Within an optimally tuned hybrid with spin-orbit coupling, AgAlSiTe4 in I-4 is found to have a calculated band gap of 1.92 eV.

Within AMSET (on r2SCAN's bands), Bi3SbSe6 in P2_1/m (wavelength: 430, thickness: 500, diameter: 20, bias: 1.2, gap: HSE06, bands: semilocal) is found to have a mobility of electrons in the photodiode of 32.6 cm²/(V s) and a mobility of holes in the photodiode of 8.6 cm²/(V s).

The (111) face of MnGaSbO5 in Pbam was studied in r2SCAN+U, where its surface energy equals 0.60 J/m².

SrBi4S7 in Cm was studied in r2SCAN+rVV10, where its formation energy equals -0.77 eV per atom.